Simulation summary

We ran r2SCAN+rVV10 on the reaction Si-H* + AlMe2Cl → Si-AlMeCl* + CH4 (ligand exchange on a hydrogen-ended surface) on hydrogen-passivated Si(100)-2×1 surface with one H bonded to each dimer Si atom (in-plane supercell area of 1.18 nm²) (remark: its k-points omit Γ, so the gap may be too wide) and found that its computed thin-slab band gap including surface states before the reaction is 1.69 eV, its computed electronic gap of the thin slab model with its surface states in the TS structure is 1.70 eV and its computed thin-slab Eg including surface states after reaction and desorption of any gaseous byproduct is 1.70 eV.